Simulation summary

| Compound | Case | Functional | Remark | Result |
|---|---|---|---|---|
| chlorine at the Σ5 (001) twist grain boundary in body-centered cubic molybdenum | one segregated atom for every 0.99 nm² of boundary | RPBE | the same calculation in r2SCAN missed its lab check | E_seg at the most favorable segregation site, relative to a substitutional site in bulk Mo (negative if bound) -1.79 eV |
| amorphous SiO2 surface with 4.1 F atoms per nm² | reaction HfCl4 → HfCl3* + Cl* (opening one of the surface's Si-O bonds), 1.45 nm² surface unit cell | rev-vdW-DF2//r²SCAN+rVV10 | r2SCAN+rVV10 missed its lab check on barriers; one patch of a glass that a learned potential made; the slab has a lower form | ΔE‡ (from the adsorbed state) 1.09 eV; energy of the transition state with respect to the separated reactants 0.64 eV |
| SiMe3(NMe2) adsorbed on fluorinated α-Al2O3(0001), with 15.3 bridging F per nm² | undissociated, 0.73 molecules/nm² | r²SCAN+rVV10 | - | min. nonbonded d(H···F), H in adsorbate, F in surface 2.54 angstrom; largest-magnitude change in Si-N bond length on adsorption (signed) 0.013 angstrom |
| inward diffusive transport of fluorine at the aluminum termination of θ-CuAl2(001) | fluorine at 1.4 atoms per nm², moving from its lowest energy minimum at depths up to 2.15 Å to its lowest at depths of 2.15 to 4.3 Å | rev-vdW-DF2 | not checked against measurements; a lower minimum on the outer side makes the barrier from there higher | pre-exp. factor (300 °C) 6.7e+12 s⁻¹ |